Computed values

revTPSS predicts that hexagonal dichromium nitride (uniaxial strain ε = -0.8% along [0001]) has a density of states within about 0.2 eV of the Fermi energy of 1.027 states/eV per atom. PBEsol gives Sr2Ti2P2OF2 (space group I4/mmm) a density of states within about 0.2 eV of the Fermi energy of 0.420 states/eV per atom, a GH of 49.15 GPa, a VRH-averaged elastic modulus E of 124.2 GPa, an elastic constant C11 of 199.5 GPa, an elastic constant C12 of 81.89 GPa and an elastic constant C13 of 44.95 GPa. optB88-vdW predicts that LaYMn4Si4 (space group Cmmm, #65) has a density of states within about 0.2 eV of the Fermi energy of 0.637 states/eV per atom, an electron spin polarization in an energy window around EF of -16.34 % and a largest atomic spin magnetic moment of 1.901 μB. HSE06 gives Pt2Al3 (space group P-3m1, #164) (uniaxial strain ε = +2% along [11-20]) a density of states within about 0.2 eV of the Fermi energy of 0.152 states/eV per atom. PBEsol predicts that Co4Rh5Zn (space group P4/mmm) has a density of states within about 0.2 eV of the Fermi energy of 1.490 states/eV per atom, an electron spin polarization in an energy window around EF of -2.44 % and a largest atomic spin magnetic moment of 1.564 μB. r²SCAN predicts that MoW6 (space group C2/m) (at 12 GPa) has a density of states within about 0.2 eV of the Fermi energy of 0.419 states/eV per atom. r²SCAN predicts that Ca2Au4GaGe3 (space group P-4m2, #115) (2 GPa) (remark: doubtful: the average over energy may be far from the value at the Fermi level itself, and can even change the other way) has a density of states within about 0.2 eV of the Fermi energy of 0.382 states/eV per atom. HSE06 predicts that SrHgAs (space group P-6m2, #187) (lattice parameters set to SrAuAs values) has a density of states within about 0.2 eV of the Fermi energy of 0.464 states/eV per atom, an average vF of 6.294 10⁵ m/s, an elastic constant C11 of 74.85 GPa, an elastic constant C12 of 108.5 GPa, an elastic constant C13 of 37.57 GPa and an elastic constant C33 of 75.89 GPa. PBEsol predicts that Mn3AlTe6 (space group Pm, #6) (1.5 GPa) (remark: doubtful: the average over energy may be far from the value at the Fermi level itself, and can even change the other way) has a density of states within about 0.2 eV of the Fermi energy of 0.512 states/eV per atom. PBEsol predicts that ZrCrAl6 (space group P4/mmm) has a density of states within about 0.2 eV of the Fermi energy of 0.415 states/eV per atom, an electron spin polarization in an energy window around EF of 2.16 %, a largest atomic spin magnetic moment of 1.904 μB, a magnetocrystalline anisotropy K per atom (K > 0 for an easy axis) of 0.007 meV/atom, a volumetric magnetocrystalline anisotropy Kmc (positive for easy axis, negative for easy plane) of 0.076 MJ/m³ and an orbital moment of the most magnetic element of -0.010 μB. LAK gives CuInNiSn2 (space group P3m1) a density of states within about 0.2 eV of the Fermi energy of 0.394 states/eV per atom. HSE06 gives Ni5CuGe2 (space group R-3m) a density of states within about 0.2 eV of the Fermi energy of 0.419 states/eV per atom.